Within PBEsol, the (001) Nb6Mo5Pt surface in Immm (13.5 Å thin film) is found to have a density of states within about 0.2 eV of the Fermi energy of 0.807 states/eV per atom.
CsRb3Mg4P4 in I4mm was studied in LDA, where its mh* (harmonic average over directions) equals 0.734 m_e.
Within HSEsol, a thin (100)-oriented layer of Ta4N5 (t ≈ 14 Å, outermost N atoms replaced with O) is found to have a calculated bandgap energy of 0.0 eV.
V_Ba⁰ (next to 8 Ba, 3 Ge and 4 Sn) in Ba2SnGe in P21/m (32-atom simulation cell, with respect to the elemental phases) was studied in rev-vdW-DF2 (remark: doubtful: it includes the strain energy of another functional's geometry), where its energy of formation equals 2.2 eV.
A neutral Si-on-Ge antisite (4-fold site) in Sn2Ge3SiN8 in Imm2 (28-atom cell, from the pure elements) was studied in r2SCAN, where its energy of formation equals -1.8 eV.
Within MGGAC, an atomically thin sheet of Cu2VS4 in P-42m (1 layer thick) is found to have a calculated bandgap energy of 0.0 eV.
InHf3Zr2N4 in Cm was studied in PET-MAD-S 1.6 (machine-learned potential), where its bulk modulus B0 equals 172 GPa.
A neutral Mg vacancy in MgY3N in Pm-3m (40-atom cell) was studied in r2SCAN, where its average outward breathing displacement of the defect's nearest neighbours equals 0.036 Å and its maximum change in position of a host atom equals 0.036 Å.
V_Sb⁰ in Sr2ZnNSb in P21/m (30-atom supercell) was studied in r2SCAN, where its average outward breathing displacement of the defect's nearest neighbours equals -0.271 Å and its maximum change in position of a host atom equals 0.312 Å.
H_i⁰ in CdZnIn4O8 in R3m (28-atom simulation cell, with respect to the elemental phases) was studied in r2SCAN, where its energy of formation equals 0.2 eV.
Within optPBE-vdW, a sheet of In5GaSe3S3 in Cm (2 layers) (remark: doubtful) is found to have a mh* (harmonic average over directions) of 3.060 m_e.
BaIr2O6 in P-31m was studied in r2SCAN, where its density of states within about 0.4 eV of the Fermi energy equals 0.516 states/eV per atom.
Pd2Cd3In3 in Amm2 was studied in PBEsol (remark: doubtful: it relaxed to a cell whose proportions differ from the given one's by over 8%), where its V/N equals 20 Å³/atom.
V_As⁰ in half-Heusler ZrIrAs (48-atom simulation cell, with respect to the elemental phases) was studied in LAK (remark: doubtful: it includes the strain energy of another functional's geometry), where its energy of formation equals 4.7 eV.
Within HSE06, In_Ga in GaAl2P2Sb in I-4m2 (1 out of 5) (remark: doubtful: it includes the strain energy of another functional's geometry) is found to have a substitution energy E_sub of 0.2 eV.
Within TPSS, Cs_Ba (11-fold site) in orthorhombic BaSi2 (12.5% Cs-doped) is found to have a calculated widest band gap in the vicinity of the Fermi level of 0.940 eV and a calculated electronic gap between occupied and empty levels of 0.000 eV. Experimentally, undoped BaSi2 (orthorhombic BaSi2 type, Pnma) has a band gap of 1.3 eV (300 K, indirect).
The (110) surface of Sr2CaAu in Pnma (9.4 Å film) was studied in optB86b-vdW, where its work function equals 2.8 eV.
Within MS1, the (110) surface of Mg4La2NiAu in Amm2 (9.7 Å film) is found to have a work function of 3.4 eV.
Within r2SCAN, Ag_Cu in HCuOF in P21/c (1 out of 8) is found to have a total spin magnetic moment of the cell of 0.000 μB and a maximum local spin moment of 0.721 μB.
Within LDA, Mg2PdO4 in Cmmm (remark: doubtful: it includes the strain energy of another functional's geometry) is found to have an E_form of -2.1 eV atom⁻¹.
the (001) Au2Ga5 surface in C2/c (7.4 Å thin film) was studied in HSE06, where its work function equals 4.4 eV.
Within optB86b-vdW, a (100) film of Pd8SbTe2 (about 7 Å thick (on the ordered crystal's own axes), with S for the outermost Te) is found to have a density of states within about 0.2 eV of the Fermi energy of 0.522 states/eV per atom.
Within PBEsol, BaSrGe2N4 in I-4 is found to have a bulk modulus B0 of 114 GPa.
the (100) SrCuCrAs2 surface in I-4m2 (6.0 Å thin film) was studied in PBEsol, where its density of states within about 0.2 eV of the Fermi energy equals 0.444 states/eV per atom, its spin polarisation in the vicinity of the Fermi level equals 37.93 % and its maximum local spin moment equals 2.892 μB.
Within r2SCAN, the (100) Pb2Sn2S3Te surface in P-1 (6.9 Å thin film) (remark: doubtful: the cells may differ in a second way, such as a distortion that only some of them made, so their differences needn't come from the stated change) is found to have an EA of 4.7 eV.
The (001) surface of BaCrO4 in Cmcm (4.0 Å film) was studied in optB88-vdW, where its EA equals 3.5 eV.
Al substituting for Ga in H3GaNF3 in C2 (1 in 6) was studied in HSE06 (remark: doubtful: the cell isn't fully relaxed), where its calculated widest band gap in the vicinity of the Fermi level equals 7.699 eV and its calculated electronic gap between occupied and empty levels equals 7.699 eV.
Within r2SCAN, In5SnSbAs2Te in P1 is found to have a calculated bandgap energy of 0.0 eV.
Within r2SCAN, the (100) Ta5Cr surface in C2/m (9.7 Å thin film) is found to have a work function of 3.9 eV.
Within HSE06, the (110) FeCo2Pt5Ni2 surface in P2/m (6.9 Å thin film) is found to have a work function of 4.7 eV.
the (100) Ta4Ga2N surface in Pbam (10.8 Å thin film) was studied in PBEsol, where its density of states within about 0.2 eV of the Fermi energy equals 0.640 states/eV per atom.
Within LDA, Sn_Pb in a sheet of CaPb2O2Cl2 (1 out of 10) (remark: doubtful) is found to have an ionization potential of 6.2 eV.